DFT results

compound	symmetry	method	result
PtPdSrBaH$_8$	Cm	r²SCAN	mean interatomic distance between barium and its 12 nearest neighbouring atoms 2.848 Å; mean interatomic distance between strontium and its 12 nearest neighbouring atoms 2.727 Å
BaCa3Zn4Ge4	C2/m	r²SCAN	mean interatomic distance between barium and its 12 nearest neighbouring atoms 3.403 Å; mean interatomic distance between calcium and its 12 nearest neighbouring atoms 3.265 Å